{"formula": "ZrTiSi4", "sg": "Pm", "xc": "PBEsol", "lattice parameter along the a axis [Å]": 3.594, "length of lattice vector b [Å]": 3.605, "c-axis lattice parameter [Å]": 7.241, "ρ_calc [g/cc]": 4.594, "average distance from each atom to its closest neighbor [Å]": 2.526, "average distance from Zr to its 10 nearest neighbors [Å]": 2.780}
{"formula": "rock-salt YbS", "sg": "Fm-3m", "case": "(001) surface, 11.3 Å film", "xc": "PBE", "γ_surf [J/m2]": 0.54}